We ran r2SCAN ΔSCF on an In atom (neighbours O at 2.04, 2.09, 2.09 and 2.52 Å; H at 1.75 Å; nearest metal Zn at 3.05 Å; 1.75 Å from the defect) at an O vacancy holding two H (charge 0; as two H on metals; the missing O was bonded to 1 In, 1 Ga and 1 Zn; nearest metals Ga at 2.0 Å, Zn at 2.2 Å, In at 2.2 Å, Ga at 3.0 Å and Zn at 3.7 Å) in low-density a-InGaZnO₄ (ρ = 4.75 g/cm³) (remark: not checked against measurements; a learned potential made the glass) and found that its In 3d chemical shift in binding energy, referenced to the average of all In sites in the defect-free film is 0.08 eV.